First-principles data

With r2SCAN+SOC, we obtain for Al$_{5}$As$_{3}$In$_{2}$P$_{4}$ [R3m, #160] a volume of 22.9 Å³/atom.
Calculations on CGe$_{2}$Pb$_{2}$Sn [I$\bar{4}$m2, #119] with DFT-r2SCAN yield a bulk modulus of 56 GPa.
With DFT-HSE06, we obtain for Pt3Cu2 [R-3m] a volume of 14.0 Å³/atom.
Calculations on Nb$_{3}$Rh [Fm$\bar{3}$m, #225] with DFT-r2SCAN yield a lowest optical phonon at the zone centre (negative if imaginary) of 168.7 cm⁻¹, an electron-phonon coupling constant λ of 0.379 and an electrons' mean free path at 300 K of 7.529 nm.
Calculations on Pb3SSeTe [P3m1, #156] with PET-OMat-S (machine-learned potential) (remark: doubtful: it relaxed to a cell whose proportions differ from the given one's by over 8%) yield a volume of 40.2 Å³/atom.
With optB86b-vdW, we obtain for BeCd$_{3}$S$_{2}$Se$_{2}$ [R3m, #160] a calculated band gap of 0.77 eV.
Calculations on Al$_{2}$AsGa$_{2}$N$_{3}$ [P3m1, #156] with rMS-RPBEl yield a volume of 13.4 Å³/atom.
With PET-OMat-S (machine-learned potential), we obtain for Ga$_{2}$SSe$_{2}$ [Imm2, #44] a formation energy of -0.61 eV/atom.
With vdW-DF3-opt2, we obtain for Cl$_{6}$IrNaRb$_{2}$ [Fm$\bar{3}$m, #225] a volume of 25.5 Å³/atom.
Calculations on Al$_{2}$ScSi [I4/mmm, #139] with DFT-PBEsol yield a lowest optical phonon at the zone centre (negative if imaginary) of 107.8 cm⁻¹, a resistivity from phonons at 300 K (in the basal plane) of 9.565 μΩ cm, a resistivity from phonons at 300 K (along c) of 10.14 μΩ cm, an electron-phonon coupling constant λ of 0.278 and an electrons' mean free path at 300 K of 15.62 nm.
With r2SCAN+D4, we obtain for KS8 [I4/mmm] a formation energy of -0.22 eV/atom.
With DFT-r2SCAN, we obtain for AsAuLaNa [F$\bar{4}$3m, #216] a calculated band gap of 0.52 eV.
Calculations on CsHHfF6 [P1] (on the lattice of TlHHfF6) with DFT-PBEsol yield a lowest optical phonon at the zone centre (negative if imaginary) of 34.05 cm⁻¹.
With optB88-vdW, we obtain for Bi$_{3}$Ni$_{4}$PTe$_{4}$ [P3m1, #156] a density of states within about 0.4 eV of the Fermi level of 0.468 states/eV per atom.
Calculations on BaCoP$_{2}$Rh [I$\bar{4}$m2, #119] (keeping the BaRhCoAs$_{2}$ lattice) with DFT-PBEsol yield a lowest optical phonon at the zone centre (negative if imaginary) of 70.64 cm⁻¹.
With TPSS, we obtain for Al$_{3}$CaPt [I4mm, #107] a formation energy of -0.62 eV/atom.
With DFT-HSE06, we obtain for BCNbZr [P4/mmm, #123] a calculated band gap of 0.00 eV.
Calculations on LaNi3Cu2 [Cmmm] with DFT-PBEsol yield a bulk modulus of 138 GPa.
Calculations on orthorhombic Cu2GeSe3 [Imm2] (+1% biaxial strain in the (010) plane) with DFT (LDA) yield a density of states within about 0.2 eV of the Fermi level of 0.170 states/eV per atom.
Calculations on Ca4Cd2SbAsBi2 [Cm] with DFT-r2SCAN yield a mean distance from the Cd site to its first shell of neighbours of 3.104 Å.
Calculations on Cl$_{4}$I$_{2}$K$_{2}$Te [I4/mmm, #139] (P = 4.5 GPa) with DFT-r2SCAN yield a lattice constant a of 6.956 Å, a lattice constant c of 10.67 Å, a density of 3.869 g/cm³, a mean distance to the nearest neighbour of 2.802 Å and a mean distance from the K site to its 12 nearest neighbours of 3.580 Å.
Calculations on KS$_{2}$Sc [P$\bar{3}$m1, #164] with DFT-r2SCAN (remark: without LO-TO splitting) yield a highest zone-center phonon of 343 cm-1.
With SG4, we obtain for MoNi$_{3}$ [Pmmm, #47] (keeping the MoPt$_{3}$ lattice) a density of states within about 0.2 eV of the Fermi level of 1.472 states/eV per atom and a mean Fermi velocity of 2.333 10⁵ m/s.
With DFT-r2SCAN, we obtain for Li2CaI4 [C2/m] a hole mass (harmonic mean over directions) of 0.861 m_e.
Calculations on lanthanum(III) telluride (La$_{2}$Te$_{3}$) [R$\bar{3}$c, #167] with DFT-r2SCAN (remark: without LO-TO splitting) yield a highest zone-center phonon of 137 cm-1.
Calculations on RbCsS [P4/nmm] with SevenNet-0+D3(BJ) (machine-learned potential) (remark: without LO-TO splitting) yield a highest zone-center phonon of 182 cm-1.
With DFT-PBEsol, we obtain for Tl2PbGeBr6 [R3] (remark: without LO-TO splitting) a highest zone-center phonon of 154 cm-1.
With DFT-r2SCAN, we obtain for NbPd$_{2}$W [Pmmm, #47] a density of 13.05 g/cm³, a mean distance to the nearest neighbour of 2.731 Å, a lattice constant a of 2.752 Å, a lattice constant b of 4.096 Å, a lattice constant c of 5.527 Å and a mean distance from the Pd site to its 12 nearest neighbours of 2.805 Å.
Calculations on CsCuMgSe$_{2}$ [Cmme, #67] with DFT-r2SCAN yield an electron effective mass of 0.40 m_e.
With DFT-PBEsol, we obtain for HgPb$_{2}$S$_{4}$Zn [P3m1, #156] (remark: without LO-TO splitting) a highest zone-center phonon of 304 cm-1.
With DFT-PBEsol, we obtain for AgSi [P2$_{1}$/m, #11] a calculated band gap of 0.00 eV.
Calculations on Cl$_{2}$F$_{4}$ScTl [C2/m, #12] with DFT-r2SCAN (remark: doubtful) yield an electron effective mass of 1.00 m_e.